HSE06 + Boltzmann transport with a constant mean free path run on YPd2Si2 (space group I4/mmm), r2SCAN structure (remark: not checked against measurements) finished: orbital magnetoresistance with the field perpendicular to the current (three-axis average, field × mean free path = 100 T nm) = 0.69 %, orbital magnetoresistance with the field perpendicular to the current (three-axis average, field × mean free path = 1000 T nm) = 22 %, orbital Δρ_∥/ρ_0 averaged over three axes at Bℓ = 100 T·nm = 0.28 %, orbital Δρ_∥/ρ_0 averaged over three axes at Bℓ = 1000 T·nm = 12 %
HSE06 + Boltzmann transport with a constant mean free path run on monoclinic TaPt3 (space group P21/m), r2SCAN-relaxed structure, a < b < c (remark: not checked against measurements) finished: orbital magnetoresistance with the field perpendicular to the current (three-axis average, field × mean free path = 100 T nm) = 1.5 %, orbital magnetoresistance with the field perpendicular to the current (three-axis average, field × mean free path = 1000 T nm) = 41 %, orbital Δρ_∥/ρ_0 averaged over three axes at Bℓ = 100 T·nm = 0.67 %, orbital Δρ_∥/ρ_0 averaged over three axes at Bℓ = 1000 T·nm = 17 %
PBEsol + Boltzmann transport with a constant mean free path run on tetragonal Nb2OsB2 (space group P4/mnc), structure optimized with r2SCAN (remark: not checked against measurements) finished: orbital magnetoresistance with the field perpendicular to the current (three-axis average, field × mean free path = 100 T nm) = 4.0 %, orbital magnetoresistance with the field perpendicular to the current (three-axis average, field × mean free path = 1000 T nm) = 95 %, orbital Δρ_∥/ρ_0 averaged over three axes at Bℓ = 100 T·nm = 1.9 %, orbital Δρ_∥/ρ_0 averaged over three axes at Bℓ = 1000 T·nm = 28 %
r²SCAN + Boltzmann transport with a constant mean free path run on La2Sn5 (space group Cmmm), r2SCAN structure, axes a < c < b (remark: not checked against measurements) finished: orbital magnetoresistance with the field perpendicular to the current (three-axis average, field × mean free path = 100 T nm) = 11 %, orbital magnetoresistance with the field perpendicular to the current (three-axis average, field × mean free path = 1000 T nm) = 180 %, orbital Δρ_∥/ρ_0 averaged over three axes at Bℓ = 100 T·nm = 5.6 %, orbital Δρ_∥/ρ_0 averaged over three axes at Bℓ = 1000 T·nm = 50 %